Calculated properties

When rhombohedral ordered Sn0.25Si0.75 (space group R3m) (uniaxial strain ε = +1% along [11-20]) is calculated with GFN1-xTB (tight binding), the strain energy is 0.647 meV per atom and the uniaxial stress (tension positive) is 0.867 GPa.
We ran MACE-MPA-0 (machine-learned potential) on GdH3O3 (space group P63/m) (-0.5% biaxial strain in the (0001) plane) and found that its strain energy is 0.131 meV per atom and its mean in-plane stress σ∥ (positive = tensile) is -0.429 GPa.
We ran MACE-MPA-0 (machine-learned potential) on orthorhombic CoRu5Mo2 (space group Amm2) (biaxially strained by -1% in the (010) plane) and found that its strain energy is 4.994 meV per atom and its mean in-plane stress σ∥ (positive = tensile) is -5.785 GPa.
When orthorhombic IrTiSi (space group Pnma) (ε = +3.6% along [010], all other strain components zero) is calculated with SevenNet-0 (machine-learned potential), the strain energy is 12.32 meV per atom and the uniaxial stress (tension positive) is 7.254 GPa.
When TaWNi6 (space group P-6m2) (-2.4% biaxial strain in the (0001) plane, other dimensions held) is calculated with EAM (force field), the strain energy is 24.95 meV per atom and the mean in-plane stress σ∥ (positive = tensile) is -15.08 GPa.
When monoclinic ordered SnSi1.5Ge0.5C2 (space group Cm) ((001) in-plane biaxial strain of +3%, no out-of-plane cell relaxation) is calculated with DFT-PBEsol, the strain energy is 21.65 meV per atom and the mean in-plane stress σ∥ (positive = tensile) is 7.924 GPa.
We ran MACE-MPA-0 (machine-learned potential) on orthorhombic Ni2CoFe (space group Pmm2) (uniaxial strain ε = -0.5% along [001]) and found that its strain energy is 0.196 meV per atom and its uniaxial stress (tension positive) is -1.131 GPa.
We ran SevenNet-0 (machine-learned potential) on cubic In2RuLi (space group Fm-3m) (biaxially strained by +1.5% in the (110) plane) and found that its strain energy is 2.543 meV per atom and its mean in-plane stress σ∥ (positive = tensile) is 1.487 GPa.
When tetragonal ordered InP0.5As0.5 (space group P-4m2) (biaxially strained by +0.75% in the (001) plane) is calculated with DFT-PBEsol, the strain energy is 0.602 meV per atom and the mean in-plane stress σ∥ (positive = tensile) is 0.595 GPa.
We ran DFT-PBEsol on orthorhombic TiSi2O6 (space group C222) (biaxially strained by +1.5% in the (001) plane) and found that its strain energy is 2.169 meV per atom and its mean in-plane stress σ∥ (positive = tensile) is 1.613 GPa.
We ran PET-OMat-S (machine-learned potential) on trigonal ordered Sn0.5Ge0.5 (space group P3m1) (biaxially strained by +2.4% in the (0001) plane) and found that its strain energy is 10.25 meV per atom and its mean in-plane stress σ∥ (positive = tensile) is 2.155 GPa.
We ran PET-OMat-S (machine-learned potential) on rhombohedral V2Ti4ZrN7 (space group R3m) (biaxially strained by +1% in the (0001) plane) and found that its strain energy is 2.541 meV per atom and its mean in-plane stress σ∥ (positive = tensile) is 4.026 GPa.
We ran MACE-MPA-0 (machine-learned potential) on monoclinic NiPt3Fe2 (space group P2/m) ([001], [010] shear strain component = +4.5%) and found that its strain energy is 6.978 meV per atom and its tangential stress is 3.575 GPa.
When orthorhombic ordered Zr0.5Ti0.5O2 (space group Pmma) (biaxially strained by -1.5% in the (001) plane) is calculated with DFT-PBEsol, the strain energy is 4.996 meV per atom and the mean in-plane stress σ∥ (positive = tensile) is -4.017 GPa.
We ran Stillinger-Weber (force field) on orthorhombic Zn3STe2 (space group C222) (biaxially strained by -1.2% in the (001) plane) and found that its strain energy is 2.543 meV per atom and its mean in-plane stress σ∥ (positive = tensile) is -1.368 GPa.
When tetragonal Ti2PbSrO6 (space group P4/mmm) (biaxially strained by -1.2% in the (001) plane) is calculated with DFT-r2SCAN, the strain energy is 4.141 meV per atom and the mean in-plane stress σ∥ (positive = tensile) is -4.710 GPa.
When TlAlSe2 (space group I4/mcm) (+1.5% biaxial strain in the (100) plane) is calculated with DFT-PBEsol, the strain energy is 2.668 meV per atom and the mean in-plane stress σ∥ (positive = tensile) is 1.095 GPa.
When TaWO4 (space group P-421m) (+3% uniaxial strain along [100]) is calculated with PET-OMat-S (machine-learned potential), the strain energy is 4.082 meV per atom and the uniaxial stress (tension positive) is 3.399 GPa.
We ran DFT (LDA) on Tl2SnTe3 (space group C2/m) (-1.2% biaxial strain in the (001) plane) and found that its strain energy is 1.502 meV per atom and its mean in-plane stress σ∥ (positive = tensile) is -0.588 GPa.
We ran DFT-PBE on rhombohedral aluminium carbide (uniaxial strain ε = -1% along [0001]) and found that its strain energy is 1.374 meV per atom and its uniaxial stress (tension positive) is -3.551 GPa.
When C54 titanium digermanide (space group Fddd) (biaxially strained by -2.25% in the (001) plane) is calculated with PET-OMat-S (machine-learned potential), the strain energy is 10.51 meV per atom and the mean in-plane stress σ∥ (positive = tensile) is -4.828 GPa.
When tetragonal Sc2YN3 (space group I4/mmm) (biaxially strained by +2.4% in the (001) plane) is calculated with rev-vdW-DF2, the strain energy is 16.51 meV per atom and the mean in-plane stress σ∥ (positive = tensile) is 8.361 GPa.
When trigonal ordered Hg0.5Zn0.5S0.5Te0.5 (space group P3m1) (biaxially strained by +0.75% in the (0001) plane) is calculated with Stillinger-Weber (force field), the strain energy is 0.988 meV per atom and the mean in-plane stress σ∥ (positive = tensile) is 0.774 GPa.
We ran PET-OMAD-S (machine-learned potential) on cubic MgCa2Li (space group Fm-3m) ((001) in-plane biaxial strain of -1.5%, no out-of-plane cell relaxation) and found that its strain energy is 2.008 meV per atom and its mean in-plane stress σ∥ (positive = tensile) is -0.726 GPa.
When hexagonal Ga3PAs2 (space group P63mc) (biaxially strained by -0.8% in the (10-10) plane) is calculated with PET-MAD-S 1.6 (machine-learned potential), the strain energy is 1.215 meV per atom and the mean in-plane stress σ∥ (positive = tensile) is -1.178 GPa.
We ran DFT-PBEsol on orthorhombic LaScO3 (space group Pnma) (+1.5% uniaxial strain along [100]) and found that its strain energy is 1.688 meV per atom and its uniaxial stress (tension positive) is 2.790 GPa.
When monoclinic Ga2CdZn2GeO8 (space group Cm) (uniaxial strain ε = -1.5% along [010]) is calculated with PET-MAD-S 1.6 (machine-learned potential), the strain energy is 1.382 meV per atom and the uniaxial stress (tension positive) is -2.639 GPa.
When trigonal AlCo3 (space group P-3m1) (ε = -3% along [11-20], all other strain components zero) is calculated with EAM (force field), the strain energy is 4.830 meV per atom and the uniaxial stress (tension positive) is -4.883 GPa.
We ran DFT-r2SCAN on tetragonal NbP (niobium phosphide) (space group I41md) (biaxially strained by -3% in the (110) plane) and found that its strain energy is 43.52 meV per atom and its mean in-plane stress σ∥ (positive = tensile) is -15.11 GPa.
When wurtzite mercuric sulfide (space group P63mc) (uniaxial strain ε = -2.4% along [11-20]) is calculated with BLYP, the strain energy is 1.948 meV per atom and the uniaxial stress (tension positive) is -0.898 GPa.
We ran MACE-MPA-0+D3(BJ) (machine-learned potential) on rhombohedral BiAlO3 (space group R-3) ((0001) in-plane biaxial strain of +2.4%, no out-of-plane cell relaxation) and found that its strain energy is 12.49 meV per atom and its mean in-plane stress σ∥ (positive = tensile) is 5.604 GPa.
When orthorhombic Ti2ZrBa3O9 (space group Amm2) (biaxially strained by +2% in the (001) plane) is calculated with r2SCAN+D3(BJ)-ATM, the strain energy is 11.38 meV per atom and the mean in-plane stress σ∥ (positive = tensile) is 6.537 GPa.